Crystal & System & Functional & Remark & Result \\
\hline
amorphous indium gallium zinc oxide with an atomic ratio of In:Ga:Zn = 2:2:1 & In atom (bonded to 6 O; 3.23 Å from the defect) at interstitial H (charge -1; as H on metal; nearest metals Zn at 1.8 Å, In at 1.8 Å, Ga at 2.5 Å, Ga at 3.1 Å and In at 3.2 Å) & LAK on r²SCAN geometries & such values missed their lab check, which had only other elements; a learned potential made the glass; usually not the lowest form at this charge & C_Q (e²qQ/h) of ¹¹⁵In -375 MHz \\
amorphous indium gallium zinc oxide with an atomic ratio of In:Ga:Zn = 5:1:6 & In atom (neighbours O at 2.11, 2.13, 2.15 and 2.25 Å; H at 1.85 Å; nearest metal Ga at 3.20 Å; 1.65 Å from the defect) at an O vacancy holding one H (charge -1; as H on metal; the missing O was bonded to 4 In; nearest metals In at 1.7 Å, In at 2.2 Å, In at 2.3 Å, In at 2.6 Å and In at 3.7 Å) & r²SCAN & such values missed their lab check, which had only other elements; a learned potential made the glass; it may ionize in a larger cell; metals trap two of the electrons, and in HSE06 such forms are almost never as stable as charge +1 & C_Q (e²qQ/h) of ¹¹⁵In 347 MHz; asymmetry parameter of the nuclear quadrupole interaction 0.55 \\